rhombohedral Y2ScAlS6 (space group R3, rhombohedral) / TM / mean electron mass 1.27 m_e
rhombohedral KN3 (potassium azide) (space group R-3m, rhombohedral) / LDA / mean electron mass 1.10 m_e